TiSi (space group Pnma), dissolved Be, rich limits set by the pure elements or spontaneous vacancies, ignoring other compounds
functional: DFT (r2SCAN)
remark: not checked against measurements
Q<sub>int</sub> (equilibrium, Ti-rich, from the most stable site): 5.07 eV
Q<sub>int</sub> (equilibrium, Si-rich, from the most stable site): 3.46 eV

cubic WN (space group Pm-3m, #221), Nb dissolved, rich limits set by the pure elements or spontaneous vacancies, ignoring other compounds
functional: PBEsol on r²SCAN geometries
remark: not checked against measurements; this route is in doubt
Q<sub>int</sub> (equilibrium, W-rich, from the most stable site): 7.04 eV
Q<sub>int</sub> (equilibrium, N-rich, from the most stable site): 7.81 eV

hexagonal Zr (space group P6<sub>3</sub>/mmc, #194), Ir dissolved
functional: DFT (r2SCAN)
remark: this method missed its lab check; this route is in doubt
activation energy for interstitial diffusion at equilibrium, referenced to the most stable site: 1.07 eV

hexagonal Ti (space group P6<sub>3</sub>/mmc, #194), Pd dissolved
functional: RPBE on r²SCAN geometries
remark: the same calculation in r2SCAN missed its lab check; this route is in doubt
activation energy for interstitial diffusion at equilibrium, referenced to the most stable site: 2.49 eV

cubic TiN (space group Fm-3m, #225), Be dissolved, rich limits set by the pure elements or spontaneous vacancies, ignoring other compounds
functional: PBEsol on r²SCAN geometries
remark: not checked against measurements
Q<sub>int</sub> (equilibrium, Ti-rich, from the most stable site): 4.11 eV
Q<sub>int</sub> (equilibrium, N-rich, from the most stable site): 6.65 eV

hexagonal HfB<sub>2</sub> (space group P6/mmm, #191), Al dissolved, rich limits set by the pure elements or spontaneous vacancies, ignoring other compounds
functional: optB86b-vdW on r²SCAN geometries
remark: not checked against measurements; may not be converged with the cell's size; this route is in doubt
Q<sub>int</sub> (equilibrium, Hf-rich, from the most stable site): 10.88 eV
Q<sub>int</sub> (equilibrium, B-rich, from the most stable site): 12.71 eV

cubic Mo<sub>3</sub>Si (space group Pm-3n, #223), Cu dissolved, rich limits set by the pure elements or spontaneous vacancies, ignoring other compounds
functional: DFT (r2SCAN)
remark: not checked against measurements
Q<sub>int</sub> (equilibrium, Mo-rich, from the most stable site): 6.11 eV
Q<sub>int</sub> (equilibrium, Si-rich, from the most stable site): 4.79 eV

Ni2Si (space group Pnma), dissolved In, rich limits set by the pure elements or spontaneous vacancies, ignoring other compounds
functional: optB86b-vdW on r²SCAN geometries
remark: not checked against measurements
Q<sub>int</sub> (equilibrium, Ni-rich, from the most stable site): 6.35 eV
Q<sub>int</sub> (equilibrium, Si-rich, from the most stable site): 4.74 eV

IrSi (space group Pnma), dissolved Mo, rich limits set by the pure elements or spontaneous vacancies, ignoring other compounds
functional: RPBE on r²SCAN geometries
remark: not checked against measurements
Q<sub>int</sub> (equilibrium, Ir-rich, from the most stable site): 3.29 eV
Q<sub>int</sub> (equilibrium, Si-rich, from the most stable site): 4.28 eV

hexagonal TiB<sub>2</sub> (space group P6/mmm, #191), Re dissolved, rich limits set by the pure elements or spontaneous vacancies, ignoring other compounds
functional: DFT (r2SCAN)
remark: not checked against measurements; may not be converged with the cell's size; this route is in doubt
Q<sub>int</sub> (equilibrium, Ti-rich, from the most stable site): 10.41 eV
Q<sub>int</sub> (equilibrium, B-rich, from the most stable site): 13.77 eV

cubic HfC (space group Fm-3m, #225), Si dissolved, rich limits set by the pure elements or spontaneous vacancies, ignoring other compounds
functional: optB86b-vdW on r²SCAN geometries
remark: not checked against measurements
Q<sub>int</sub> (equilibrium, Hf-rich, from the most stable site): 6.27 eV
Q<sub>int</sub> (equilibrium, C-rich, from the most stable site): 4.85 eV

MoC (space group P-6m2), dissolved Ir, rich limits set by the pure elements or spontaneous vacancies, ignoring other compounds
functional: PBEsol on r²SCAN geometries
remark: not checked against measurements
Q<sub>int</sub> (equilibrium, Mo-rich, from the most stable site): 9.36 eV
Q<sub>int</sub> (equilibrium, C-rich, from the most stable site): 9.81 eV